First-principles data

crystal; space group; system; theory; remark; result
Al2CuPd2Y3Mg; Amm2, no. 38; V_Y^{×} defect (site 2 of 2), supercell of 36 atoms; r2SCAN+SOC; -; density of states within about 0.4 eV of the Fermi level 0.591 states/eV per atom
GaIn2As2Sb; P-3m1, no. 164; (10-10)-oriented surface, 13.6-Å-thick slab; v2-sregTM; -; work function 4.6 eV
SnTl2HgI4; C2/m, no. 12; (010)-oriented surface, 4.6-Å-thick slab; HSE12s; doubtful: it includes the strain energy of another functional's geometry; surface energy 0.1 J/m2
In6Co4Ca; I-42m, no. 121; -; SevenNet-0 (machine-learned potential); -; energy of formation -0.1 eV/atom
InCo2Nb2; P4/mbm, no. 127; (100)-oriented surface, 7.0-Å-thick slab; HSE06; -; density of states within about 0.2 eV of the Fermi level 0.527 states/eV per atom
Ca3Cu2Ni2As4; P-3m1; Ti substituting for Ca (next to 6 As and 6 Cu), 1 in 9; HSE06; -; "density of states within about 0.4 eV of the Fermi level 0.282 states/eV per atom; spin polarisation near the Fermi level 0.43 %; net spin moment of the cell 1.087 μB; largest spin moment on one atom 1.558 μB"
In2CuAu6; P4_2/mnm, no. 136; -; GGA-PBEsol; -; bulk modulus 140 GPa
GaAl3Pt2Sr2Si2; C2, no. 5; -; LDA; doubtful: it includes the strain energy of another functional's geometry; energy of mixing from SrPtAl2Si and SrPtGa2Si in the I4mm structure 2.007 meV/atom
CuAu3Hf2; -; film with its surfaces parallel to the (110) planes, roughly 7 angstroms thick; HSE06; -; density of states within about 0.2 eV of the Fermi level 0.359 states/eV per atom
Rh4YLa2Sb3; P-4m2, no. 115; Rh_i^{×} defect, 30 atoms per supercell, pure elements as reference; SevenNet-l3i5 (machine-learned potential); -; defect formation energy -0.2 eV
GeSiO4; P-42_1m, no. 113; (001)-oriented surface, 16.7-Å-thick slab; GGA-PBEsol; -; calculated band gap 1.0 eV
Cu3AsS2Se2; Fmm2, no. 42; P_As defect, 1/4 substitution; GGA-PBEsol; -; density of states within about 0.4 eV of the Fermi level 0.308 states/eV per atom
SnCu2Cl6; R-3, no. 148; 2D form, layer count 2; LDA; -; ionization energy 6.2 eV
ZrSc5N6; C2/m, no. 12; (010)-oriented surface, 4.8-Å-thick slab; HSE06; -; calculated band gap 0.0 eV
Hf3Mn2Ag; P4/mmm; (110) surface, 6.6 Å film; GGA-PBEsol; -; surface energy 2.1 J/m2
Gd2Pd4SiGe3; Amm2; -; GGA-PBEsol; -; volume 18 Å³/atom